crystal  system  functional  mean net Bader charge of Sc [e]  mean net Bader charge of Zr [e]  mean net Bader charge of O [e]
ZrO<sub>2</sub>:Sc (12.5 cat%) in the monoclinic P21/c phase with compensating V_O on 3.12% of sites  epitaxial constraint: polar phase (111), biaxial strain +2%, orientation of lowest energy for this phase, 1 SQS, Zr<sub>28</sub>Sc<sub>4</sub>O<sub>62</sub>  r2SCAN+rVV10  2.11  2.67  -1.34